Calculated properties

K$_3$P (tripotassium phosphide) (space group P6$_3$/mmc, no. 194) by vdW-DF-cx -> volume per atom 35 Å³/atom
Cs$_3$AuO (caesium auride oxide) (space group Pm-3m, no. 221) by PBEsol -> computed band gap 0.0 eV
δ-Al$_3$Ni$_2$, +0.75% shear strain between [0001] and [11-20] by r2SCAN -> density of states within about 0.2 eV of the Fermi energy 0.234 states/eV per atom, strain energy 0.229 meV per atom, τ 0.740 GPa
BaWSe$_4$ (space group I4$_1$/amd, no. 141) by HSE06 -> volume per atom 37 Å³/atom
Ni$_5$Ag (space group P4/mmm, no. 123) by LDA (remark: doubtful: it includes the strain energy of another functional's geometry) -> ΔE$_f$ 0.1 eV atom⁻¹
SrCr2C2 (space group I4/mmm) by HISS -> density of states within about 0.2 eV of the Fermi energy 0.085 states/eV per atom, spin polarization around the Fermi energy 95.46 %, maximum local spin moment 2.885 μ_B
Ga$_2$BP$_3$ (space group P3m1, no. 156) by LDA -> volume per atom 17 Å³/atom
MgBiSbF$_{12}$ (space group P1, no. 1), +1.5% biaxial strain in the (001) plane by rVV10 -> computed lowest direct bandgap 2.412 eV
In$_4$As$_2$NP (space group Cm, no. 8), +1% uniaxial strain along [001] by PBEsol -> strain energy 0.519 meV per atom, σ (uniaxial, tension positive) 0.709 GPa
Nb3CrC4 (space group Pm-3m), +1% biaxial strain in the (001) plane by PBEsol -> net spin moment 0.3 μ_B/atom
HfWCu4 (space group F-43m), on the lattice of HfWZn4 by r2SCAN -> avg. NN distance r$_{NN}$ 2.636 Å, mean Cu-site bond distance (CN = 6) 2.496 Å
CaLaIr$_2$ (space group Fm-3m, no. 225) by r2SCAN -> volume per atom 21 Å³/atom
NiSn (space group Pm-3m, no. 221) by LAK -> computed band gap 0.0 eV
MgRhPtAu (space group Pmmm, no. 47) by LDA (remark: doubtful: it includes the strain energy of another functional's geometry) -> ΔE$_f$ -0.3 eV atom⁻¹
ZnHgO2 (space group C2/c), -1.5% biaxial strain in the (001) plane by PBEsol -> strain energy 2.207 meV per atom, mean in-plane stress (negative in compression) -1.702 GPa
ordered Sr$_{0.5}$Ca$_{1.5}$Li (space group P4mm, no. 99), on the lattice of SrCa3Zn2 by PBEsol -> product of resistivity and electron mean free path along the c direction 16.93 10⁻¹⁶ Ω m²